{"formula": "monoclinic VTe2", "sg": "C2/m", "case": "sheet, 1 layer", "xc": "PBEsol+DMFT", "largest lasting moment of a d shell in the paramagnet [μB]": 1.121, "largest instantaneous moment of a d shell [μB]": 2.168, "mass enhancement of the quasiparticles": 2.154}
{"formula": "Sc3Ag2RhGe3", "sg": "Amm2", "xc": "SevenNet-l3i5 (machine-learned potential)", "volume [Å³/atom]": 18.1}
{"formula": "orthorhombic IrIn2O6(001) surface", "sg": "Pnnm", "case": "13.1 Å slab", "xc": "LDA", "remark": "doubtful: it includes the strain energy of another functional's geometry", "surface energy [J/m2]": 1.59}
{"formula": "tetragonal NaAgTa2N4", "sg": "I-4", "xc": "WC", "remark": "doubtful: it includes the strain energy of another functional's geometry", "energy of mixing from NaTaN2 and AgTaN2 in the I-42d structure [meV/atom]": 2.467}
{"formula": "Sc6O5", "sg": "C2/m", "case": "neutral Sc vacancy (site 1 of 2), 33-atom cell", "xc": "HISS", "density of states within about 0.4 eV of the Fermi level [states/eV per atom]": 0.360}
{"formula": "tetragonal Cu8Al(110) surface", "sg": "I4/mmm", "case": "10.8 Å slab", "xc": "r²SCAN", "mean distance to the nearest neighbour [Å]": 2.507, "distance between the film's outermost nuclei [Å]": 8.909, "shortest distance between two atoms [Å]": 2.487}
{"formula": "tetragonal Al4PAs3", "sg": "P-4m2", "case": "Si_P center, sublattice concentration 1/4", "xc": "HSE06", "calculated widest gap near the Fermi level [eV]": 1.427, "calculated gap between filled and empty levels [eV]": 0.000, "largest spin moment on one atom [μB]": 0.235}
{"formula": "LaSc3Al8", "sg": "Cm", "case": "neutral La-on-Sc antisite (next to 12 Al and 4 Sc), 36-atom cell", "xc": "r²SCAN", "density of states within about 0.4 eV of the Fermi level [states/eV per atom]": 0.538}